First-principles data

Crystal  Theory  Remark  k_hop per path along the easiest direction (T = 25 °C) [s⁻¹]  k_hop per path along the easiest direction (T = 100 °C) [s⁻¹]  k_hop per path along the easiest direction (T = 250 °C) [s⁻¹]  k_hop per path along the easiest direction (T = 400 °C) [s⁻¹]
isolated Ru adatom on strained Ti(0001) (in-plane ε_xx = ε_yy = −3%)  transition-state theory on RPBE with PBEsol's prefactor  not checked against measurements; probably depends on the cell's size; the clean slab's structure differs between functionals  2.5e+07  2.5e+08  3.5e+09  1.5e+10
single F adatom on clean TaC(100)  transition-state theory on rev-vdW-DF2 with r2SCAN+rVV10's prefactor  the same calculation in r2SCAN+rVV10 missed its lab check on barriers  1e-06  0.0058  110  26000